Calculated properties

According to DFT-r2SCAN, BaMgGe(110) surface (P213) (10.2 Å film) has an electron affinity of 2.02 eV. At the DFT-HSE06 level, Mg2CdZnSe4(11-20) surface (P3m1) (4.2 Å film) shows an electron affinity of 3.12 eV. According to HSE12s, an yttrium-on-scandium substitution (Y(Sc)) in a sheet of ScInS3 (1 in 4) (remark: doubtful) has an electron affinity of 4.00 eV. According to sX-LDA, a (11-20) slab of RbBS2 (about 8 Å thick, with K for the outermost Rb) has an electron affinity of 1.33 eV. According to DFT-HSE06, YScO3(10-11) surface (R-3) (4.5 Å film) has an electron affinity of 1.08 eV. At the DFT-HSE06 level, a 2D sheet of GeP shows an electron affinity of 4.20 eV. According to DFT-HSE06, Cs2LiSb(010) surface (Cmcm) (13.1 Å film) has an electron affinity of 2.27 eV. At the rSCAN level, the (010) surface of Ga2SSe2 (Cm) (11.3 Å film) shows an electron affinity of 4.13 eV. At the HISS+SOC level, CdHg2ZnS4(100) surface (I-42m) (11.5 Å film) shows an electron affinity of 5.22 eV. At the HISS level, NaAuO2(100) surface (Cmcm) (9.0 Å film) shows an electron affinity of 2.89 eV. According to DFT-PBEsol, the (010) surface of SrYAuSe3 (P21/m) (4.1 Å film) has an electron affinity of 3.70 eV. At the HISS level, YAgOSe(11-20) surface (R-3m) (7.9 Å film) shows an electron affinity of 3.53 eV.